Computed values

Compound, Case, Functional, Remark, Result
vacuum-separated Hf0.5Zr0.5O2 (101) slab containing 8 cation planes and constructed from the non-centrosymmetric orthorhombic structure (space group Pca2_1), "spontaneous polarization along c, Hf and Zr on alternating atomic planes, substitutional NH on O sites at 3 per 37 Å² of each surface", r2SCAN+rVV10, not checked against measurements; includes the effect of the field from its faces' net charge; the bare film is only metastable; it may have no barrier to the lower form; only metastable, "surface functionalization energy per O replaced by NH (from the bare film, reactant NH3, byproduct H2O, negative if downhill) 0.953 eV"
vacuum-separated ZrO2 (001) slab containing 6 cation planes and constructed from the non-centrosymmetric orthorhombic structure (space group Pca2_1), "polar c axis, 1 HF adsorbed on each surface per 27 Å² cell, surfaces labeled by the as-cut polarization", HSE06 on r2SCAN+rVV10 geometries, "not checked against measurements; the film left that phase as it relaxed, and what it became depends on the search; rough, as the bare film leaves this phase", ΔE_ads per HF vs. the bare slab (exothermic if negative) -2.167 eV